At the r2SCAN-D4//ωB97X-D3(BJ) level, the gas-phase dissociative ionization e⁻ + SnCl2(OMe2) → SnCl2⁺ + Me2O + 2 e⁻ (remark: not checked against measurements) shows a thermochemical threshold energy at 0 K of 10.56 eV.

At the CCSD(T)//ωB97X-D3(BJ) level, the gas-phase dissociative ionization e⁻ + RuMeF → RuMe⁺ + F + 2 e⁻ (remark: not checked against measurements; a ground state's spin is unsure) shows a thermochemical threshold energy at 0 K of 12.10 eV.

According to B2GP-PLYP-D3(BJ)//ωB97X-D3(BJ), the gas-phase dissociative electron attachment e⁻ + GeMe → Ge⁻ + CH3 (remark: not checked against measurements) has a thermochemical threshold energy at 0 K of 1.40 eV.

According to ωB97M-V//ωB97X-D3(BJ), the SiH3⁻ + I dissociation channel of electron attachment to an isolated SiH3I molecule (remark: not checked against measurements) has a thermochemical threshold energy at 0 K of 1.66 eV.

According to ωB97M-V//ωB97X-D3(BJ), the gas-phase dissociative ionization e⁻ + PhCF3 → C7H5F2 (SMILES F[C](F)c1ccccc1) + F⁺ + 2 e⁻ (parent molecule: trifluoromethylbenzene) has a thermochemical threshold energy at 0 K of 22.52 eV.

According to CCSD(T)//ωB97X-D3(BJ), ion-pair dissociation of gaseous Re(OH) into Re⁺ and OH⁻ by electron impact (remark: not checked against measurements; includes a large, rough spin-orbit shift) has a thermochemical threshold energy at 0 K of 9.35 eV.

At the r2SCAN-D4//ωB97X-D3(BJ) level, the gas-phase dissociative electron attachment e⁻ + CoCp(CO) → Co(CO)⁻ + Cp (remark: not checked against measurements) shows a thermochemical threshold energy at 0 K of 2.87 eV.

At the B2GP-PLYP-D3(BJ)//ωB97X-D3(BJ) level, the gas-phase DEA channel Ti(NH2)4 + e⁻ → Ti(NH2)3 + NH2⁻ (remark: not checked against measurements) shows a thermochemical threshold energy at 0 K of 3.08 eV.

According to PBE0-D3(BJ)//ωB97X-D3(BJ), the gas-phase dissociative ionization e⁻ + Ti(NH2)3 → Ti(NH2)2⁺ + NH2 + 2 e⁻ (remark: not checked against measurements) has a thermochemical threshold energy at 0 K of 10.33 eV.

According to CCSD(T)//ωB97X-D3(BJ), the gas-phase dissociative electron attachment e⁻ + Ru(OH)4 → Ru(OH)3⁻ + OH (remark: not checked against measurements; a ground state's spin is unsure) has a thermochemical threshold energy at 0 K of 1.38 eV.

According to ωB97M-V//ωB97X-D3(BJ), the gas-phase dissociative ionization e⁻ + TiCl2(OMe)2 → TiCl(OMe)2⁺ + Cl + 2 e⁻ (remark: not checked against measurements) has a thermochemical threshold energy at 0 K of 11.49 eV.

According to ωB97M-V//ωB97X-D3(BJ), the gas-phase dissociative ionization e⁻ + TaF4(OiPr) → TaF4 + OiPr⁺ (rearranged) + 2 e⁻ (remark: not checked against measurements) has a thermochemical threshold energy at 0 K of 10.25 eV.

At the CCSD(T)//ωB97X-D3(BJ) level, ion-pair production in the gas phase (e + CoCl2(OH) → CoCl2⁺ + OH⁻ + e) (remark: not checked against measurements) shows a thermochemical threshold energy at 0 K of 10.86 eV.

At the B2GP-PLYP-D3(BJ)//ωB97X-D3(BJ) level, the gas-phase dissociative ionization e⁻ + CuCp(NH3) → CuCp⁺ + NH3 + 2 e⁻ (remark: not checked against measurements) shows a thermochemical threshold energy at 0 K of 9.11 eV.

At the PBE0-D3(BJ)//ωB97X-D3(BJ) level, the dipolar dissociation (DD) channel e⁻ + MoO2H → H⁻ + [MoO2]⁺ + e⁻ (gas phase) (remark: not checked against measurements) shows a thermochemical threshold energy at 0 K of 11.02 eV.

At the r2SCAN-D4//ωB97X-D3(BJ) level, the dipolar dissociation (DD) channel e⁻ + LaCl2I → I⁻ + [LaCl2]⁺ + e⁻ (gas phase) (remark: not checked against measurements) shows a thermochemical threshold energy at 0 K of 6.75 eV.

According to B2GP-PLYP-D3(BJ)//ωB97X-D3(BJ), dissociative ionization of gaseous Mg(NH2) by electron impact yielding Mg⁺ + NH2 + 2 e⁻ (remark: not checked against measurements) has a thermochemical threshold energy at 0 K of 9.48 eV.

According to CCSD(T)//ωB97X-D3(BJ), the gas-phase dissociative ionization e⁻ + SiClBr3 → SiBr3⁺ + Cl + 2 e⁻ (remark: not checked against measurements) has a thermochemical threshold energy at 0 K of 12.08 eV.

At the CCSD(T)//ωB97X-D3(BJ) level, the gas-phase dissociative ionization e⁻ + IrBr(CO) → Ir(CO) + Br⁺ + 2 e⁻ (remark: not checked against measurements) shows a thermochemical threshold energy at 0 K of 14.43 eV.

At the PBE0-D3(BJ)//ωB97X-D3(BJ) level, the gas-phase dissociative ionization e⁻ + Mo(EtCp)(CO)(NO) → Mo(EtCp)(NO)⁺ + CO + 2 e⁻ (remark: not checked against measurements; the double hybrid and the other functionals disagree) shows a thermochemical threshold energy at 0 K of 8.35 eV.

At the ωB97M-V//ωB97X-D3(BJ) level, the gas-phase dissociative electron attachment e⁻ + SiCl(OH) → SiCl + OH⁻ (remark: not checked against measurements) shows a thermochemical threshold energy at 0 K of 3.67 eV.

According to r2SCAN-D4//ωB97X-D3(BJ), the gas-phase dissociative electron attachment e⁻ + AlCl2(OSiMe3) → AlCl(OSiMe3)⁻ + Cl (remark: not checked against measurements) has a thermochemical threshold energy at 0 K of 3.12 eV.

According to CCSD(T)//ωB97X-D3(BJ), the gas-phase dissociative electron attachment e⁻ + C2Cl4 → CCl2⁻ + CCl2 (parent molecule: tetrachloroethylene) (remark: not checked against measurements) has a thermochemical threshold energy at 0 K of 3.28 eV.

At the PBE0-D3(BJ)//ωB97X-D3(BJ) level, the gas-phase dissociative ionization e⁻ + GaH2(NEt2) → GaH2 + NEt2⁺ (rearranged) + 2 e⁻ (remark: not checked against measurements) shows a thermochemical threshold energy at 0 K of 8.40 eV.